compound & space group & theory & result \\
\hline
CdPtO$_2$(OH)$_2$ & P2$_1$/c & r2SCAN+rVV10 & net spin moment 0.0 μB/atom \\
SrBi$_2$O$_4$ & I4/mmm & r2SCANh & atomic volume 18 Å³ per atom \\